Calculated properties

ordered TiTe1.5Se1.5 [Pm, monoclinic] by DFT-LDA → calculated energy band gap 0.00 eV
Zr2Sn3Se10 [C2/m, monoclinic], two-dimensional structure, 1 ML by r2SCAN+D3(BJ) → calculated energy band gap 0.94 eV
Hf5Ru6Sn [Immm, orthorhombic] by r2SCAN+SOC → calculated energy band gap 0.00 eV
Pd2MgAl [P4/mmm, tetragonal] by HSE06 hybrid DFT → calculated energy band gap 0.00 eV